Calculated properties

orthorhombic Fe6Ga6Mg (space group Immm, orthorhombic) was studied in r²SCAN, where its density of states at the Fermi energy equals 0.39 per eV per atom.

Within r²SCAN+rVV10, monoclinic Ba2Bi2In3 (space group C2/m, monoclinic) is found to have a density of states at the Fermi energy of 0.36 per eV per atom.

Within r²SCAN, Ca2RhPd (space group P4/mmm) is found to have a density of states at the Fermi energy of 0.36 per eV per atom.

tetragonal MoTi5Zn4 (space group P4/mmm, tetragonal) was studied in r²SCAN, where its density of states at the Fermi energy equals 0.55 per eV per atom.

Within r²SCAN, tetragonal MgPd9Te2 (space group P4/mmm, tetragonal) is found to have a density of states at the Fermi energy of 0.68 per eV per atom.

tetragonal Al3NiPt4Y2 (space group P-4m2, tetragonal) was studied in r²SCAN, where its density of states at the Fermi energy equals 0.50 per eV per atom.

Within r²SCAN, monoclinic Ge5SSe4 (space group C2/m, monoclinic) is found to have a density of states at the Fermi energy of 0.001 per eV per atom.

tetragonal HfRhScZr (space group P4mm, tetragonal) was studied in r²SCAN, where its density of states at the Fermi energy equals 0.79 per eV per atom.